Simulation summary

Task: estimate the MACE-MPA-0+D3(BJ) (machine-learned potential) result for Al2Ga4P3Sb3 (No. 25).
Answer: formation energy from the elements -0.23 eV per atom

Task: estimate the PBEsol result for Pb4S3Se (No. 65).
Answer: formation energy from the elements -0.54 eV per atom

Q: What does SevenNet-0+D3(BJ) (machine-learned potential) give for AlInMgO4 (No. 74)?
A: The formation energy from the elements is -2.47 eV per atom.

Task: estimate the PET-OMat-S (machine-learned potential) result for PdCoNi6 (P4/mmm).
Answer: formation energy from the elements 0.01 eV per atom

Task: estimate the PET-MAD-S 1.6 (machine-learned potential) result for AlSc2BN4 (No. 8).
Answer: formation energy from the elements -1.37 eV per atom

Task: estimate the r²SCAN result for MoNb3O8 (No. 65).
Answer: formation energy from the elements -2.65 eV per atom

Q: What does PBE+D3(BJ) give for B4N2PAs (No. 44)?
A: The formation energy from the elements is 0.44 eV per atom.

Task: estimate the PBE result for NbGaC2 (No. 160).
Answer: formation energy from the elements 0.30 eV per atom

Task: estimate the PET-OMat-S (machine-learned potential) result for NiFe2Mn (No. 99).
Answer: formation energy from the elements 0.02 eV per atom

Task: estimate the optB88-vdW result for Sb4SeTe5 (R-3m).
Answer: formation energy from the elements -0.17 eV per atom

Task: estimate the PBE result for Pb2GeSn (No. 187) (remark: doubtful: it includes the strain energy of another functional's geometry).
Answer: formation energy from the elements 0.23 eV per atom

Task: estimate the PBEsol result for Co11Ti5 (No. 99).
Answer: formation energy from the elements -0.25 eV per atom

Task: estimate the PBE result for Zr2CoAg (Amm2).
Answer: formation energy from the elements -0.09 eV per atom

Q: What does PET-OMat-S (machine-learned potential) give for RuIr (Cmmm)?
A: The formation energy from the elements is 0.43 eV per atom.

Q: What does PBE give for Al2O3 (Pna21)?
A: The formation energy from the elements is -3.00 eV per atom.
In experiments on it, the formation enthalpy is -3.44 eV/atom (κ, 298 K).

Q: What does RPBE give for MoSi2-type CuHf2?
A: The formation energy from the elements is -0.15 eV per atom.

Q: What does r²SCAN give for Zr2SrBaO6 (No. 123)?
A: The formation energy from the elements is -3.57 eV per atom.

Q: What does PET-OMat-S (machine-learned potential) give for GaLiS2 (No. 166)?
A: The formation energy from the elements is -0.86 eV per atom.

Q: What does PET-OMat-S (machine-learned potential) give for K2TeBr3I3 (No. 160)?
A: The formation energy from the elements is -1.01 eV per atom.

Q: What does PBE give for Nb4Ta2C3 (No. 12) (44% unlike-species pairs, C2/m ordering)?
A: The formation energy from the elements is -0.58 eV per atom.

Task: estimate the LDA result for MnCrP2 (No. 58) (remark: doubtful: it includes the strain energy of another functional's geometry).
Answer: formation energy from the elements -0.56 eV per atom

Task: estimate the PBE result for In2PBr (P-6m2) (remark: doubtful: it includes the strain energy of another functional's geometry).
Answer: formation energy from the elements -0.24 eV per atom

Q: What does MACE-MPA-0 (machine-learned potential) give for AlSc5N6 (No. 164)?
A: The formation energy from the elements is -1.81 eV per atom.

Q: What does r²SCAN give for 4H-SiC (initialized in form 1 of P63mc) (remark: doubtful: it includes the strain energy of another functional's geometry)?
A: The formation energy from the elements is -0.35 eV per atom.
Measurements on SiC (P63mc) find a formation enthalpy of -66.6 kJ/mol (4H).

Task: estimate the r²SCAN result for In3Ag (No. 187) (remark: doubtful: it includes the strain energy of another functional's geometry).
Answer: formation energy from the elements 0.03 eV per atom

Q: What does MACE-MPA-0 (machine-learned potential) give for LaPtNiSi2 (I4mm)?
A: The formation energy from the elements is -0.88 eV per atom.

Task: estimate the PBEsol result for ZnCuZr2Si4 (No. 115).
Answer: formation energy from the elements -0.60 eV per atom

Q: What does PET-OMat-S (machine-learned potential) give for Ag4ReEr (No. 216)?
A: The formation energy from the elements is 0.41 eV per atom.

Task: estimate the PBE result for Cs2TlMnF6 (Fm-3m).
Answer: formation energy from the elements -2.51 eV per atom

Task: estimate the PET-OMat-S (machine-learned potential) result for Nb2TiC (P63/mmc).
Answer: formation energy from the elements -0.29 eV per atom

Q: What does PBE give for Ag5LaBa2Te6 (No. 12) (remark: doubtful: it includes the strain energy of another functional's geometry)?
A: The formation energy from the elements is -0.83 eV per atom.

Q: What does r²SCAN give for Ta2KAgS6 (No. 65)?
A: The formation energy from the elements is -0.86 eV per atom.